Computed values

| crystal | space group | theory | theoretical band gap [eV] |
|---|---|---|---|
| SrLa₃Y₃HfO₁₂ | P1 | HSE06 | 6.11 |